Computed values

With r2SCAN+rVV10, we obtain for C20H26CoF8N4O10 (P-1, no. 2) a distance to the next valence band of its spin of 0.04 eV and a distance to the valence top of the other spin of 0.66 eV.
Calculations on Y2CoPt (Amm2, no. 38) with r²SCAN yield a nearest neighbours (Co–Pt) of 2.60 Å, a nearest neighbours (Y–Pt) of 2.92 Å and a nearest neighbours (Y–Co) of 2.94 Å.
With r²SCAN, we obtain for Ir2ZrAl (P4/mmm, no. 123) an electrons per atom (filled shells, Ir 5d) of 8.1, a band centre from the Fermi level (filled shells, Ir 5d) of -3.14 eV, an electrons per atom (filled shells, Zr 4d) of 3.0, a band centre from the Fermi level (filled shells, Zr 4d) of -2.93 eV, an electrons per atom (filled shells, Al 3p) of 2.2 and a band centre from the Fermi level (filled shells, Al 3p) of -4.56 eV.
Calculations on YTa2B6 (P6/mmm, no. 191) with r²SCAN yield a states at Fermi level with spin-orbit coupling of 0.22 per eV per atom and a cohesive energy with spin-orbit coupling of 6.95 eV/atom.